Within HSE06, interstitial N in 3C-SiC [F-43m] (3C polytype, charge +2, spin 1/2, about C2v symmetry, nucleus: Si with 4 C at 1.86 to 1.89 Å, 5.3 Å from the atom with the most spin, mean of 4 alike) is found to have a net spin on the atom (in its Voronoi cell) of 0.005 electrons, a net s spin on the atom (in its PAW sphere) of 0.001 electrons, a net p spin on the atom (in its PAW sphere) of 0.002 electrons and a net d spin on the atom (in its PAW sphere) of 0.001 electrons.
Cu_Hf in monoclinic hafnium oxide [P2₁/c] (charge +1, spin 1, about C1 symmetry, nucleus: Hf with 7 O at 2.03 to 2.32 Å, 2.32 Å from the atom with the most spin) was studied in r²SCAN on HSE06 geometries (remark: a lower, rearranged state exists; the ground state is unsure), where its net spin on the atom (in its Voronoi cell) equals -0.017 electrons.
Within r²SCAN on HSE06 geometries, Au_Si in diamond cubic silicon [Fd-3m] (charge +1, spin 1, about Cs symmetry, nucleus: Au with 4 Si at 2.44 to 2.47 Å, part of the defect and with the most spin) (remark: the ground state is unsure) is found to have a net spin on the atom (in its Voronoi cell) of 0.320 electrons.
Within PBEsol on HSE06 geometries, a vacancy of Si in alpha-quartz SiO2 [P3221] (charge -1, spin 1/2, about C1 symmetry, nucleus: Si with 4 O at 1.61 to 1.64 Å, 3.68 Å from the atom with the most spin) (remark: this charge is never the stable one) is found to have a net spin on the atom (in its Voronoi cell) of 0.004 electrons.
Within DD-PBE0 on HSE06 geometries, V_N in beta-silicon nitride [P6₃/m] (charge 0, spin 1/2, on the N site with 3 Si at a mean 1.73 Å, about Cs symmetry, nucleus: Si with 3 N at 1.76 to 1.80 Å, 3.02 Å from the atom with the most spin) is found to have a net spin on the atom (in its Voronoi cell) of 0.102 electrons.